chemisorbed oxygen on Rh(111) dosed at 300 K with 100 L of O2 / kinetic Monte Carlo on BEEF-vdW (VASP) / oxygen coverage θO: 0.47 ML
oxygen on Ru(0001), after 15 L of O2 at 400 K / kinetic Monte Carlo on the mean of r2SCAN and BEEF-vdW / oxygen coverage θO: 0.59 ML